Within HSE06, SiAsTe3 [#148] is found to have a theoretical band gap of 1.7 eV.
Ta2Mo2O11 [#2] was studied in HSEsol, where its theoretical band gap equals 3.1 eV.
Y2Ni2O7 [Fd-3m] was studied in HSEsol, where its theoretical band gap equals 1.9 eV.
CuTe [P-3m1] was studied in r²SCAN+D4, where its theoretical band gap equals 0.0 eV.
Within HSEsol, Be6Al4Si8C11N4 [#156] is found to have a theoretical band gap of 2.1 eV.
Within DD-RSH-CAM with spin-orbit coupling, CsNaCaI3Br [#26] is found to have a theoretical band gap of 6.0 eV.
Within r²SCAN, HfW2N4 [#60] is found to have a theoretical band gap of 1.0 eV.
Within r²SCAN, Zr4Mo3Re3Tc2 [#166] is found to have a theoretical band gap of 0.0 eV.